Calculated properties

With r2SCAN, we obtain for orthorhombic RuGd2B6(010) surface (space group Pbam, no. 55) (terminated by B over GdB) a vacuum work function of 3.38 eV.
With r2SCAN, we obtain for tetragonal CuTi5Sb2(100) surface (space group I4/mcm, no. 140) (terminated by Ti over Sb) a vacuum work function of 4.19 eV.
Calculations on orthorhombic HfMnCuSe4(001) surface (space group Imma, no. 74) (terminated by Mn2Se4 over Cu) with r2SCAN yield a vacuum work function of 5.59 eV.
With r2SCAN, we obtain for orthorhombic Pt3Ni5(110) surface (space group Cmmm, no. 65) (terminated by 2 Ni over NiPt) a vacuum work function of 4.36 eV.
With r2SCAN, we obtain for monoclinic PdMg11Y(010) surface (space group C2/m, no. 12) (terminated by 2 Mg over 2 Mg and 2 Mg) a vacuum work function of 3.91 eV.
Calculations on tetragonal FeMnAs(100) surface (space group P4/nmm, no. 129) (terminated by FeMnAs over FeMnAs) with r2SCAN yield a vacuum work function of 4.33 eV.
With r2SCAN, we obtain for the (001) surface of SrAg2Si2 (space group I4/mmm) (ending in Si over Sr) a vacuum work function of 4.70 eV.
Calculations on monoclinic CoNbHfSi2(001) surface (space group C2/m, no. 12) (terminated by Si over Nb) with r2SCAN yield a vacuum work function of 4.38 eV.
With r2SCAN, we obtain for orthorhombic Ir2WTi3(130) surface (space group Cmmm, no. 65) (terminated by 2 Ti (out of 3 Ti) over WIr2) a vacuum work function of 3.14 eV.
Calculations on tetragonal SnAuNb2(001) surface (space group I4/mmm, no. 139) (terminated by AuSn over 2 Nb) with r2SCAN yield a vacuum work function of 4.84 eV.
With r2SCAN, we obtain for monoclinic CoLaC2(001) surface (space group Cc, no. 9) (terminated by Co over C) a vacuum work function of 4.34 eV.
With r2SCAN+rVV10, we obtain for the (01-12) surface of CuGaTe2 (space group R3m) (ending in Te over Te and Ga) a vacuum work function of 5.52 eV.
With r2SCAN, we obtain for orthorhombic Ti8BiO7(130) surface (space group Cmmm, no. 65) (terminated by half a layer of Bi over O) a vacuum work function of 4.16 eV.
With r2SCAN, we obtain for tetragonal IrBaGe3(101) surface (space group I4mm, no. 107) (terminated by half a layer of Ba over Ge and Ir) a vacuum work function of 2.67 eV.
Calculations on hexagonal SnGa5SrBa4(0001) surface (space group P-6m2, no. 187) (terminated by Ba over SrSn) with r2SCAN yield a vacuum work function of 1.84 eV.
With r2SCAN, we obtain for the (10-11) surface of Sr2LaMg9 (space group R-3m) (ending in Sr over Mg) a vacuum work function of 2.88 eV.
With r2SCAN, we obtain for a (100)-oriented surface of orthorhombic Mo2C (dimolybdenum carbide) (space group Pnnm, no. 58) (terminated by half a layer of C over 2 Mo) a vacuum work function of 5.08 eV. In the lab, Mo2C (phase not stated) shows a work function of 4.74 eV.
With r2SCAN, we obtain for C15 Ir2Sr(311) surface (terminated by Ir over Sr) a vacuum work function of 3.67 eV.
With r2SCAN, we obtain for tetragonal Zr4GeP(100) surface (space group P4/mcc, no. 124) (terminated by Zr over Ge) a vacuum work function of 2.80 eV.
Calculations on tetragonal Rh2ErSi2(001) surface (space group I4/mmm, no. 139) (terminated by half a layer of Er over Si) with r2SCAN yield a vacuum work function of 2.94 eV.
Calculations on tetragonal Pt2ErSi2(101) surface (space group I4/mmm, no. 139) (terminated by Pt over Si) with r2SCAN yield a vacuum work function of 5.03 eV.
Calculations on the (0001) surface of RhSn4 (space group P3121) (ending in half a plane of Sn over Sn) with r2SCAN yield a vacuum work function of 4.44 eV.
Calculations on the (100) surface of BaPdIn2 (space group Cmcm) (ending in BaPdIn2 over BaPdIn2) with r2SCAN yield a vacuum work function of 3.50 eV.
Calculations on the (011) surface of Hf3B4 (space group Immm) (ending in half a plane of Hf over Hf and B) with r2SCAN yield a vacuum work function of 3.56 eV.
With r2SCAN, we obtain for the (10-10) surface of HfNiAl (space group P-62m) (ending in Hf over Ni) a vacuum work function of 3.94 eV.
Calculations on trigonal Ga2Ru3Hf(10-10) surface (space group P-3m1, no. 164) (terminated by RuGa over HfRu) with r2SCAN yield a vacuum work function of 4.40 eV.
With r2SCAN, we obtain for double perovskite ReNiSr2O6(110) surface (terminated by Sr2O2 over O) a vacuum work function of 2.33 eV.
With r2SCAN, we obtain for monoclinic PtNi(100) surface (space group C2/m, no. 12) (terminated by Ni over Pt) a vacuum work function of 5.06 eV.
Calculations on hexagonal VNb4S8(0001) surface (space group P6_3/mmc, no. 194) (terminated by half a layer of V over 4 S) with r2SCAN yield a vacuum work function of 4.30 eV.
Calculations on tetragonal SnNi2Tb2(110) surface (space group P4/mbm, no. 127) (terminated by half a layer of Tb over Ni) with r2SCAN yield a vacuum work function of 3.40 eV.
With r2SCAN+rVV10, we obtain for hexagonal Mo3Cs2As3(10-10) surface (space group P-6m2, no. 187) (terminated by 2 Cs over As) a vacuum work function of 1.74 eV.
With r2SCAN, we obtain for orthorhombic IrNbSi(100) surface (space group Pnma, no. 62) (terminated by Nb over Ir) a vacuum work function of 3.28 eV.